Computed values

ωB97M-V//ωB97X-D3(BJ) run on gas-phase dissociative ionization e⁻ + Hguan → (CH3)2NC(NH)NCH(CH3)2 + iPr⁺ + 2 e⁻, parent molecule: N,N'-diisopropyl-N'',N''-dimethylguanidine finished: thermochemical threshold energy at 0 K = 10.57 eV
optB88-vdW//r2SCAN+rVV10 run on clean Mo(110) surface, reaction MeSH → CH3S* + H* (by C-H scission; MeSH = methanethiol), 1.12 nm² cell (remark: r2SCAN+rVV10 missed its lab check on barriers) finished: activation barrier (from the adsorbed state) = 0.79 eV, transition-state energy (relative to the separated reactants) = -0.78 eV
HSE06 run on baddeleyite (ZrO₂), In hopping between interstitial positions, path: the lowest for long-range travel within one plane, charge +3 (remark: not checked against measurements) finished: migration barrier = 2.14 eV
r2SCAN+rVV10 run on polar orthorhombic HfO₂ (space group 29) with cation-site Mn at 9.38% and compensating O vacancies on 4.69% of the O sublattice, stress-free, one quasi-random Hf29Mn3O61 cell, single domain, axis 1 the long one and 3 along the polarization as counted from fluorite (remark: the polar phase is strongly distorted) finished: clamped-ion piezoelectric constant e33 = 0.40 C/m², internal-strain part of the piezoelectric constant e33 = 0.33 C/m², clamped-ion elastic constant C33 = 461 GPa
ωB97M-V/SMD//B3LYP-D4 with no outer waters run on exchange reaction H₂O₂ + [TeO(HO₂)(OH)₄]⁻ ⇌ H₂O + [TeO(HO₂)₂(OH)₃]⁻ in aq. solution, ligand, in any protonation state: peroxide (remark: not checked against measurements, and ωB97M-V/SMD's mean absolute error on binding constants is 8.1 log units) finished: log10 of the equilibrium constant at 25 °C = -0.6, standard Gibbs energy of reaction at 25 °C = 3.4 kJ/mol
r2SCAN-D4//ωB97X-D3(BJ) run on the gas-phase dissociative ionization e⁻ + tBu-amd → CH3C(N)NC(CH3)3 + tBu⁺ + 2 e⁻, parent molecule: the neutral radical of the N,N'-di-tert-butylacetamidinato ligand (remark: not checked against measurements) finished: thermochemical threshold energy at 0 K = 9.24 eV
LDA on r2SCAN+rVV10 geometries run on a shorted capacitor of wurtzite Al0.75Sc0.25N (0001) between Mo(110) electrodes, 8 cation planes thick, ordered alloy with zigzag chains of the rarer cation, bcc Mo strained to fit the film, abrupt single-domain model (remark: the same calculation in r2SCAN+rVV10 missed its lab check; the electrode is strained by up to 6.3%; includes any change in the interface's bonding) finished: change in the electron barrier on polarization switching (pointing away from the electrode minus toward it) = -0.72 eV
DD-r2SCAN run on InGaZnO₄ (space group P2/m), missing Zn atom, with its cations ordered, net spin 1 μB at charge +1 and 0 μB at charge 0 (remark: one charge is never the lowest (negative U)) finished: transition level above valence band (+1/0) = 1.86 eV, transition level below conduction band (+1/0) = 2.22 eV